Simulation summary

## NaVO2 in R-3m
r2SCAN results
density ρ: 4.26 g cm⁻³
signed distance to the hull of all other phases (positive above): -45 meV per atom

## Cs₂Te₂ in Pbam, No. 55
r2SCAN results
density ρ: 4.71 g cm⁻³
signed distance to the hull of all other phases (positive above): -33 meV per atom
atomisation energy per atom: 2.56 eV/atom

## calcium pyrotantalate in Fd-3m, No. 227
r2SCAN results
density ρ: 6.48 g cm⁻³
signed distance to the hull of all other phases (positive above): 15 meV per atom
atomisation energy per atom: 6.95 eV/atom

## NiSc₂Si in Amm2, No. 38
r2SCAN results
density ρ: 4.20 g cm⁻³
signed distance to the hull of all other phases (positive above): 55 meV per atom
atomisation energy per atom: 5.03 eV/atom
total DOS at the Fermi energy: 0.52 per eV per atom

## Ru₂Nd₅O₁₂ in C2/m, No. 12
r2SCAN results
density ρ: 6.71 g cm⁻³
signed distance to the hull of all other phases (positive above): -34 meV per atom

## Pb2WO5 in C2/m
r2SCAN+U results
density ρ: 7.98 g cm⁻³
signed distance to the hull of all other phases (positive above): 9 meV per atom

## ordered Hf₀.₅Ti₀.₅N in R-3m, No. 166
r2SCAN results
density ρ: 9.95 g cm⁻³
signed distance to the hull of all other phases (positive above): 41 meV per atom
atomisation energy per atom: 7.05 eV/atom
total DOS at the Fermi energy: 0.39 per eV per atom

## Mg3Pd in P63/mmc
r2SCAN results
density ρ: 3.84 g cm⁻³
signed distance to the hull of all other phases (positive above): 26 meV per atom
atomisation energy per atom: 2.70 eV/atom
total DOS at the Fermi energy: 0.46 per eV per atom